{"formula": "Co-Au-In-Al compound Co2Au2In3Al3", "sg": "Pm, #6", "case": "+2.4% (001) biaxial strain", "xc": "DFT (LDA)", "atomic volume [Å^3/atom]": 17.3}
{"formula": "ordered In0.75Ga0.25Sb", "sg": "P3m1, #156", "case": "+1.5% (0001) biaxial strain", "xc": "DFT (PBEsol)", "atomic volume [Å^3/atom]": 33.9}
{"formula": "barium hafnium molybdenum oxide (BaHfMoO6)", "sg": "F-43m, #216", "xc": "DFT (PBEsol)", "atomic volume [Å^3/atom]": 14.2}
{"formula": "ordered W5Ge0.5Si2.5", "sg": "Fmm2, #42", "case": "+3.6% uniaxial deformation along [010]", "xc": "DFT (PBEsol)", "atomic volume [Å^3/atom]": 14.6}